DFT results

harmonic transition-state theory on optB88-vdW//rev-vdW-DF2 gives Ta(CH3CH(CH2)CH3)F4* + H* → TaF4* + CH3CH(CH3)CH3* on the Al-terminated Al3Ta(110) surface (remark: the same calculation in rev-vdW-DF2 missed its lab check on barriers; a lower minimum lies just before the saddle) a lg(k_f/s⁻¹) at 200 °C, site-normalised, unit coverages of 9.2, a lg(k_f/s⁻¹) at 300 °C, site-normalised, unit coverages of 10.0 and a lg(k_f/s⁻¹) at 400 °C, site-normalised, unit coverages of 10.5.

harmonic transition-state theory on rev-vdW-DF2 gives the reaction AlH(acac)* → Al(acac)* + H* on Al/Sc-terminated Al3Sc(111) (acac: acetylacetonate) (remark: this method missed its lab check on barriers) a base-10 logarithm of the forward reaction rate constant in s⁻¹ at 200 °C of 8.9, a base-10 logarithm of the forward reaction rate constant in s⁻¹ at 300 °C of 9.5, a base-10 logarithm of the forward reaction rate constant in s⁻¹ at 400 °C of 9.9 and a base-10 logarithm of the per-site reverse rate constant in s⁻¹ at 300 °C and unit coverages of 9.4.

harmonic transition-state theory on RPBE//rev-vdW-DF2 predicts that cyclo[C(CC)CCC(CH2)CHCH]* + O* → cyclo[C(CC)CCC(CH)CHCH]* + OH* on Ru(10-15) has a lg(k_f/s⁻¹) at 200 °C, site-normalised, unit coverages of -10.1, a lg(k_f/s⁻¹) at 300 °C, site-normalised, unit coverages of -6.1, a lg(k_f/s⁻¹) at 400 °C, site-normalised, unit coverages of -3.2 and a base-10 logarithm of the per-site reverse rate constant in s⁻¹ at 300 °C and unit coverages of -0.2.

harmonic transition-state theory on optB88-vdW//rev-vdW-DF2 predicts that the elementary step CH2CHCC* → CHCHCC* + H* on the Si-terminated (011) surface of PtSi (axes b < a < c) (remark: the same calculation in rev-vdW-DF2 missed its lab check on barriers; the surface itself rearranges) has a base-10 logarithm of the forward reaction rate constant in s⁻¹ at 200 °C of 3.2, a base-10 logarithm of the forward reaction rate constant in s⁻¹ at 300 °C of 5.0 and a base-10 logarithm of the forward reaction rate constant in s⁻¹ at 400 °C of 6.4.

harmonic transition-state theory on r2SCAN+rVV10//rev-vdW-DF2 gives decomposition of adsorbed Co(CO)2(NO) to adsorbed Co(CO)(NO) and adsorbed CO on the Co(0001) surface (remark: the same calculation in rev-vdW-DF2 missed its lab check on barriers) a base-10 logarithm of the forward reaction rate constant in s⁻¹ at 200 °C of 8.3, a base-10 logarithm of the forward reaction rate constant in s⁻¹ at 300 °C of 8.8 and a base-10 logarithm of the forward reaction rate constant in s⁻¹ at 400 °C of 9.2.

harmonic transition-state theory on RPBE//rev-vdW-DF2 gives cleavage of CH3CH(CH2)NCHCNCCH2* into CH3CH(CH2)NCHCNC* and CH2* on δ-Ni2Si(100) terminated by Ni (axis convention b < a < c) a base-10 logarithm of the forward reaction rate constant in s⁻¹ at 200 °C of -3.8, a base-10 logarithm of the forward reaction rate constant in s⁻¹ at 300 °C of -0.8, a base-10 logarithm of the forward reaction rate constant in s⁻¹ at 400 °C of 1.3 and a base-10 logarithm of the per-site reverse rate constant in s⁻¹ at 300 °C and unit coverages of 2.0.

harmonic transition-state theory on rev-vdW-DF2 predicts that the reaction NH3* + I* → NH2* + HI* on Mo(321) (remark: this method missed its lab check on barriers) has a lg(k_f/s⁻¹) at 200 °C, site-normalised, unit coverages of -1.9, a lg(k_f/s⁻¹) at 300 °C, site-normalised, unit coverages of 0.5, a lg(k_f/s⁻¹) at 400 °C, site-normalised, unit coverages of 2.3 and a base-10 logarithm of the per-site reverse rate constant in s⁻¹ at 300 °C and unit coverages of 10.2.

harmonic transition-state theory on rev-vdW-DF2 gives the reaction dmap* + N2H4* → Hdmap* + NH2NH* on Ni(111) (Hdmap: 1-dimethylamino-2-propanol, dmap: 1-dimethylamino-2-propoxide) (remark: this method missed its lab check on barriers; the saddle is only one stage's, and another may be higher; DFT didn't follow the whole path) a lg(k_f/s⁻¹) at 200 °C, site-normalised, unit coverages of 6.2, a lg(k_f/s⁻¹) at 300 °C, site-normalised, unit coverages of 7.4, a lg(k_f/s⁻¹) at 400 °C, site-normalised, unit coverages of 8.2 and a base-10 logarithm of the per-site reverse rate constant in s⁻¹ at 300 °C and unit coverages of 9.2.

harmonic transition-state theory on RPBE//rev-vdW-DF2 gives the reaction CH4* → CH3* + H* on Al/Ni-terminated NiAl(110) precovered with 5.3 CH3 per nm² (0.94 nm² of surface per periodic cell) a base-10 logarithm of the forward reaction rate constant in s⁻¹ at 200 °C of -6.6, a base-10 logarithm of the forward reaction rate constant in s⁻¹ at 300 °C of -3.6, a base-10 logarithm of the forward reaction rate constant in s⁻¹ at 400 °C of -1.5, a base-10 logarithm of the per-site reverse rate constant in s⁻¹ at 300 °C and unit coverages of 7.0 and a log10 of the unblocked reaction probability per gas-surface encounter at 300 °C (no blocking by the layer) of -16.9.

harmonic transition-state theory on optB88-vdW//rev-vdW-DF2 predicts that CoCl2(a) + Si(a) → CoCl(a) + SiCl(a) on CoSi2(111) (Si-terminated) (remark: the same calculation in rev-vdW-DF2 missed its lab check on barriers) has a lg(k_f/s⁻¹) at 200 °C, site-normalised, unit coverages of 8.5, a lg(k_f/s⁻¹) at 300 °C, site-normalised, unit coverages of 9.2, a lg(k_f/s⁻¹) at 400 °C, site-normalised, unit coverages of 9.8 and a base-10 logarithm of the per-site reverse rate constant in s⁻¹ at 300 °C and unit coverages of 7.1.

harmonic transition-state theory on optB88-vdW//rev-vdW-DF2 predicts that the reaction W((CH3)3CN)(N(CH3)2)2* → W(N(CH3)2)2* + (CH3)3CN* on Si-terminated tetragonal WSi2(112) (remark: the same calculation in rev-vdW-DF2 missed its lab check on barriers) has a base-10 logarithm of the forward reaction rate constant in s⁻¹ at 200 °C of 0.8, a base-10 logarithm of the forward reaction rate constant in s⁻¹ at 300 °C of 2.9, a base-10 logarithm of the forward reaction rate constant in s⁻¹ at 400 °C of 4.4 and a base-10 logarithm of the per-site reverse rate constant in s⁻¹ at 300 °C and unit coverages of 0.5.

harmonic transition-state theory on rev-vdW-DF2 gives the reaction SiH2I* → SiHI* + H* on Si-terminated ZrSi2(021) (axes c < a < b) (remark: this method missed its lab check on barriers) a base-10 logarithm of the forward reaction rate constant in s⁻¹ at 200 °C of 8.4, a base-10 logarithm of the forward reaction rate constant in s⁻¹ at 300 °C of 9.2, a base-10 logarithm of the forward reaction rate constant in s⁻¹ at 400 °C of 9.7 and a base-10 logarithm of the per-site reverse rate constant in s⁻¹ at 300 °C and unit coverages of 5.8.

harmonic transition-state theory on rev-vdW-DF2 gives the ligand-elimination step Ir(CH2CHCHCH2)* + O* → Ir* + CH2CHCH(CH2)O* on Ir(111) (remark: this method missed its lab check on barriers; the saddle is only one stage's, and another may be higher; a much lower path may exist; DFT didn't follow the whole path) a lg(k_f/s⁻¹) at 200 °C, site-normalised, unit coverages of -7.8, a lg(k_f/s⁻¹) at 300 °C, site-normalised, unit coverages of -4.2, a lg(k_f/s⁻¹) at 400 °C, site-normalised, unit coverages of -1.7 and a base-10 logarithm of the per-site reverse rate constant in s⁻¹ at 300 °C and unit coverages of 4.8.

harmonic transition-state theory on optB88-vdW//rev-vdW-DF2 predicts that the reaction Ti(C2H4)CpCl2* → TiCpCl2* + C2H4* on Al-terminated γ-TiAl(110) (remark: the same calculation in rev-vdW-DF2 missed its lab check on barriers) has a base-10 logarithm of the forward reaction rate constant in s⁻¹ at 200 °C of 8.6, a base-10 logarithm of the forward reaction rate constant in s⁻¹ at 300 °C of 9.4, a base-10 logarithm of the forward reaction rate constant in s⁻¹ at 400 °C of 10.0 and a base-10 logarithm of the per-site reverse rate constant in s⁻¹ at 300 °C and unit coverages of 5.9.

harmonic transition-state theory on rev-vdW-DF2 predicts that the dissociation of adsorbed COOH into adsorbed CO and OH on the Si-terminated Mo5Si3(110) surface (remark: this method missed its lab check on barriers) has a base-10 logarithm of the forward reaction rate constant in s⁻¹ at 200 °C of 9.3, a base-10 logarithm of the forward reaction rate constant in s⁻¹ at 300 °C of 10.0, a base-10 logarithm of the forward reaction rate constant in s⁻¹ at 400 °C of 10.5 and a base-10 logarithm of the per-site reverse rate constant in s⁻¹ at 300 °C and unit coverages of 0.1.

harmonic transition-state theory on RPBE//rev-vdW-DF2 gives the reaction Ta(NH2)Cp(CO)* → TaCp(CO)* + NH2* on N-terminated ε-TaN(10-11) a base-10 logarithm of the forward reaction rate constant in s⁻¹ at 200 °C of 6.3, a base-10 logarithm of the forward reaction rate constant in s⁻¹ at 300 °C of 7.6, a base-10 logarithm of the forward reaction rate constant in s⁻¹ at 400 °C of 8.5 and a base-10 logarithm of the per-site reverse rate constant in s⁻¹ at 300 °C and unit coverages of 1.4.